Computed values

We ran HISS on a neutral Ga-on-Te antisite in a sheet of Ga2TeSe (32-atom cell) (remark: doubtful) and found that its electron affinity (EA) is 4.73 eV.